| formula | case | method | remark | minimum Al–O bond length [angstrom] | distance from Al to its farthest bonded O neighbor [angstrom] | length of the Al-Cl bond to the adsorbed species [angstrom] |
|---|---|---|---|---|---|---|
| clean α-Al2O3(0001) | surface Al atom (bonded to 3 O, and to Cl of the adsorbate; 0.3 Å above the adsorbate-free surface's top heavy atom) beside intact adsorbed SiH3Cl, adsorbate coverage of 0.73 per nm² | r2SCAN+rVV10 | partly dissociated, with a bond stretched by over 18%; at best metastable, as a reacted form is lower; a bond of the surface opens | 1.71 | 1.74 | 2.20 |